gaseous CF2BrCF2Br, name: 1,2-dibromotetrafluoroethane | binary-encounter-Bethe (BEB) theory on G0W0 levels//ωB97X-D3(BJ) (remark: not checked against measurements) | total electron-impact ionization cross section at 12 eV: 0.108 Å² | total electron-impact ionization cross section at 15 eV: 1.53 Å² | total electron-impact ionization cross section at 20 eV: 4.23 Å² | total electron-impact ionization cross section at 30 eV: 8.89 Å² | total electron-impact ionization cross section at 50 eV: 13.3 Å² | total electron-impact ionization cross section at 70 eV: 14.7 Å²
SiH3(NMe2) adsorbed on bare WC(0001), ending in W, undissociated, 1.14 molecules/nm² | r2SCAN+rVV10 | net Bader charge on the adsorbate: -0.68 e | work function change on adsorption: -0.97 eV